Simulation summary

According to r2SCAN meta-GGA, Ru substituting for Ge in Ti5Ge3 (space group P6_3/mcm) (1-in-12 replacement) has a density of states within about 0.4 eV of the Fermi level of 0.767 states/eV per atom.
At the HSE06 hybrid DFT level, In2HgTe2 (space group P-1) shows a density of states within about 0.4 eV of the Fermi level of 0.310 states/eV per atom.
According to GGA-PBEsol, P substituting for Ge (next to 4 Ge) in SnGe3 (space group R3m) (16.7% P-doped) has a density of states within about 0.4 eV of the Fermi level of 0.192 states/eV per atom.
According to r2SCAN meta-GGA, Y substituting for Gd in GdPdCd (space group P-62m) (16.7% Y-doped) has a density of states within about 0.4 eV of the Fermi level of 0.647 states/eV per atom, a spin polarisation near the Fermi level of 8.75 %, a net spin moment of the cell of 37.68 μB and a largest spin moment on one atom of 7.228 μB.
According to HSE06 hybrid DFT, Cl substituting for Te in a sheet of Sc2PTe2 (4.17% Cl-doped) has a density of states within about 0.4 eV of the Fermi level of 0.186 states/eV per atom.
According to GGA-PBEsol, a neutral Sr vacancy (14-fold site) in Sr3CaZn2 (space group P4/mmm) (periodic cell with 24 atoms) has a density of states within about 0.4 eV of the Fermi level of 0.926 states/eV per atom.
At the HSE12s level, Ge substituting for S in 2H-NbS2 (6.25% Ge-doped) shows a density of states within about 0.4 eV of the Fermi level of 0.342 states/eV per atom.
At the MS-B86bl level, Ta3Ga2N (space group P4_132) (remark: doubtful: the average over energy may be far from the value at the Fermi level itself, and can even change the other way) shows a density of states within about 0.4 eV of the Fermi level of 0.405 states/eV per atom.